Computed values

CoPtCu4 (P-3m1), (10-10) surface, 13.5 Å film by BEEF-vdW -> workfunction 4.92 eV